First-principles data

1. orthorhombic CaPtPb<sub>2</sub>O<sub>6</sub> (Cmmm), at p = 5 GPa: mBEEF (remark: doubtful) D(E) averaged from about 0.2 eV below to about 0.2 eV above E<sub>F</sub> 0.141 states/eV per atom